Q: What does r2SCAN+rVV10 give for the 8-formula-unit anatase TiO2 cell containing 2 Gd_Ti and 1 oxygen vacancy (V_O) (most stable of the configurations tested, unstressed) (remark: this method missed its lab check; the anatase cell is probably only metastable; the anatase cell is partly reconstructed; these methods wrongly put other TiO2 phases below rutile)?
A: The energy relative to the rutile phase is -130.7 meV per formula unit.

Q: What does r2SCAN+rVV10 give for brookite TiO2 with 4 Al for Ti and 4 Sb for Ti in 8 formula units (most stable of the configurations tested, unstressed) (remark: this method missed its lab check; these methods wrongly put other TiO2 phases below rutile; the brookite cell's phonons weren't tested)?
A: The energy relative to the rutile phase is 144.7 meV per formula unit.

Task: estimate the PBEsol result for Hf-substituted anatase TiO2 (2 Hf on Ti sites per 8 formula units) (one special quasirandom structure, stress-free) (remark: the same calculation in r2SCAN+rVV10 missed its lab check; these methods wrongly put other TiO2 phases below rutile).
Answer: energy relative to the rutile phase -64.5 meV per formula unit

Q: What does PBEsol give for α-PbO2-structured TiO2 with 1 Ti replaced by P and 1 O replaced by N in a cell of 8 formula units (most stable of the configurations tested, unstressed) (remark: the same calculation in r2SCAN+rVV10 missed its lab check; these methods wrongly put other TiO2 phases below rutile; the α-PbO2-type cell's phonons weren't tested)?
A: The energy relative to the rutile phase is 31.7 meV per formula unit.